DFT results

When the (110) face of Mo2NH2 (Fdd2, no. 43) is calculated with r2SCAN meta-GGA, the E_surf is 0.11 J m⁻².
When VTiPb2O6 (P4mm, no. 99) is calculated with HSE06, on the structure from r2SCAN+U, of the electrons alone, at long wavelengths, the n (HSE06) is 2.317 and the birefringence at the HSE06 level is 0.003.
When ScLuO3 (R-3, no. 148) is calculated with HSE06+D3 (remark: with a line 84% as strong at 415 cm⁻¹), the frequency ω of the mode with the highest IR intensity at the HSE06 level is 324 cm^-1.
When Cu2BaO4 (Fmmm, no. 69) (temperature: 300) is calculated with HSE06 hybrid DFT, the c-axis lattice thermal conductivity at room temperature from the Boltzmann transport equation with HSE06 is 3.60 W/mK.
When NiSiO3 (R-3) (temperature: 300) is calculated with r2SCAN+U, the four-phonon contribution to the total scattering rate of heat-carrying phonons at room temperature (BTE, r2SCAN+U) is 3.0 % and the MFP above which phonons contribute half of κ_L at room temperature from the Boltzmann transport equation with r²SCAN+U is 72.2 nm.
We ran GGA-PBEsol on HfCuSi (Pnma) and found that its shear elastic modulus is 93 GPa and its E is 236 GPa.
When CdMgI4 (P-3m1, no. 164) is calculated with r2SCAN+rVV10, the volumetric mass density is 5.08 g/cm^3, the E_compound − E_competing phases is 2 meV per atom and the atomization energy per atom is 2.46 eV per atom.
We ran HSE06 hybrid DFT on TiAl2O5 (Pnma, no. 62) and found that its calculated electronic band gap is 4.52 eV.
When ScCaB3O7 (P21, no. 4) is calculated with DD-r2SCANH, the calculated electronic band gap is 8.08 eV.
When the (10-16) face of Ti4SiN3 (P-3m1, no. 164) is calculated with r2SCAN meta-GGA, the workfunction is 3.18 eV.
When Al2Ti3Si2O13 (P312) is calculated with r2SCAN, for one domain at 0 K, the magnitude of the longitudinal piezoelectric coefficient d_33 along c is 0.0 pC/N.
We ran r2SCAN, with independent particles on Co3Ru (P-6m2) and found that its optical constant k of the film at 248 nm is 2.68 and its real part of the film's complex refractive index at 248 nm is 1.06.